Calculated properties

| formula | symmetry | case | functional | remark | result |
|---|---|---|---|---|---|
| gallium phosphide | - | Na substitutional on Ga (Na_Ga) | HSE | - | emission width at 300 K (electron capture at charge -1) 0.26 eV |
| indium gallium zinc oxide | #160 | W substitutional on Ga (W_Ga) | DD-RSH-CAM | - | emission width at 300 K (hole capture at charge +2) 0.75 eV |
| cubic indium(III) oxide | - | W substitutional on In (W_In), on the 24d site with 6 O neighbours at a mean 2.19 Å | DD-RSH-CAM | a lower state may be missing | emission width at 300 K (hole capture at charge +2) 0.72 eV |
| monoclinic hafnia | - | Au substitutional on Hf (Au_Hf) | HSE | a charge may not be stable | emission width at 300 K (hole capture at charge -2) 0.74 eV |
| Al7InN8 | #8 | Mo substitutional on Al (Mo_Al), an ordered alloy, on the 4b site with 4 N neighbours at a mean 1.90 Å | DD-RSH-CAM | - | emission width at 300 K (electron capture at charge +2) 0.65 eV |
| arsenic selenide | #12 | Mo substitutional on As (Mo_As), on the 4i site with 6 Se neighbours at a mean 2.68 Å | HSE | this method missed its lab check on levels | emission width at 300 K (electron capture at charge +1) 0.21 eV |
| HfZrO4 | P-1 | B on Hf's site, an ordered alloy | DD-RSH-CAM | this method missed its lab check on levels | emission width at 300 K (electron capture at charge 0) 0.79 eV |
| 4H-silicon carbide | - | Ru interstitial (Ru_i) | DD-RSH-CAM | a lower state may be missing; this method missed its lab check on levels | emission width at 300 K (hole capture at charge +1) 0.45 eV |
| ferroelectric lithium niobate | - | Y substitutional on Li (Y_Li) | HSE | - | emission width at 300 K (hole capture at charge +1) 0.45 eV |
| boron nitride | #216 | H substitutional on N (H_N) | HSE | - | emission width at 300 K (hole capture at charge +1) 0.95 eV |
| ferroelectric LiTaO3 | R3c | interstitial Ti | HSE | a lower state may be missing; the guest may have taken a host atom's site; this method missed its lab check on levels | emission width at 300 K (hole capture at charge +3) 0.74 eV |
| CuAu-ordered Ga0.5Al0.5As | P-4m2, tetragonal | bismuth atom occupying an aluminum lattice site, ordered alloy | DD-RSH-CAM | - | emission width at 300 K (hole capture at charge 0) 0.21 eV |
| beta-Si3N4 | P63/m | Pd on Si's site | DD-RSH-CAM | - | emission width at 300 K (electron capture at charge -1) 0.66 eV |
| α-quartz SiO2 | P3221 | Fe on Si's site | DD-RSH-CAM | this method missed its lab check on levels | emission width at 300 K (electron capture at charge 0) 0.94 eV |
| GeSi3 | #115 | Ir substitutional on Ge (Ir_Ge), an ordered alloy | DD-RSH-CAM | this method missed its lab check on levels | emission width at 300 K (electron capture at charge +1) 0.19 eV |
| Al3YN4 | #8 | Ti substitutional on Y (Ti_Y), an ordered alloy | DD-RSH-CAM | this method missed its lab check on levels | emission width at 300 K (hole capture at charge 0) 0.69 eV |
| rutile tin dioxide | - | Ti interstitial (Ti_i) | DD-RSH-CAM | a lower state may be missing; this method missed its lab check on levels | emission width at 300 K (hole capture at charge +3) 0.76 eV |
| cubic STO | #221 | B substitutional on Sr (B_Sr) | DD-RSH-CAM | this method missed its lab check on levels | emission width at 300 K (hole capture at charge 0) 0.72 eV |
| wurtzite beryllium oxide | #186 | Hf substitutional on Be (Hf_Be) | DD-RSH-CAM | - | emission width at 300 K (hole capture at charge +1) 0.86 eV |
| B-Nb2O5 | C2/c | Sn on Nb's site | HSE | not checked against measurements | emission width at 300 K (electron capture at charge 0) 0.76 eV |
| wurtzite ZnO | P63mc | As on O's site | DD-RSH-CAM | this method missed its lab check on levels | emission width at 300 K (hole capture at charge -1) 0.51 eV |
| A-type lanthana | - | Ru substitutional on La (Ru_La) | HSE | - | emission width at 300 K (hole capture at charge -1) 0.63 eV |
| aluminum arsenide | - | Ge substitutional on As (Ge_As) | DD-RSH-CAM | this method missed its lab check on levels | emission width at 300 K (electron capture at charge 0) 0.34 eV |
| Al7ScN8 | #8 | Be substitutional on Al (Be_Al), an ordered alloy, on the 2a site with 4 N neighbours at a mean 1.91 Å | HSE | not checked against measurements | emission width at 300 K (electron capture at charge 0) 0.61 eV |
| disilicon dinitride oxide | #36 | W interstitial (W_i) | HSE | a lower state may be missing; a charge may not be stable; this method missed its lab check on levels | emission width at 300 K (electron capture at charge +1) 0.73 eV |
| 2H-WS2 | P63/mmc | Br on S's site | HSE | this method missed its lab check on levels | emission width at 300 K (hole capture at charge 0) 0.29 eV |
| 2H-MoSe2 | P63/mmc | interstitial Ni | HSE | a lower state may be missing; this method missed its lab check on levels | emission width at 300 K (electron capture at charge +1) 0.22 eV |
| molybdenite (molybdenum disulphide) | #194 | K substitutional on Mo (K_Mo) | HSE | not converged with the cell's size; a lower state may be missing | emission width at 300 K (electron capture at charge -1) 0.24 eV |
| YAG garnet | - | B substitutional on Al (B_Al), on the 24d site with 4 O neighbours at a mean 1.77 Å | HSE | a charge may not be stable | emission width at 300 K (electron capture at charge +1) 0.94 eV |
| 2H-molybdenum ditelluride | #194 | Ge substitutional on Te (Ge_Te) | HSE | a lower state may be missing | emission width at 300 K (hole capture at charge -1) 0.35 eV |
| B-tantala | - | H substitutional on O (H_O), on the 8f site with 2 Ta neighbours at a mean 1.92 Å | HSE | this method missed its lab check on levels | emission width at 300 K (hole capture at charge 0) 0.66 eV |
| m-zirconium dioxide | - | Mn interstitial (Mn_i) | DD-RSH-CAM | a lower state may be missing; this method missed its lab check on levels | emission width at 300 K (hole capture at charge +2) 0.69 eV |